compound & case & functional & remark & ΔEB(Hf 4f) relative to the average inside defect-free monoclinic HfO2 [eV] \\
\hline
m-HfO2(001) on a-SiO2 & Hf atom (bonded to 6 O at 1.90 to 2.42 Å; 2.1 Å from the defect's centre; 1.5 Å into the monoclinic HfO2 from the interface) at an O vacancy (charge 0; 3.4 Å into the monoclinic HfO2 from the interface) in a stack & HSE06 ΔSCF & atoms' shifts narrowly missed their lab check; one small model of the interface; the frozen core made Hf's shifts 21% too large in test molecules & -0.99 \\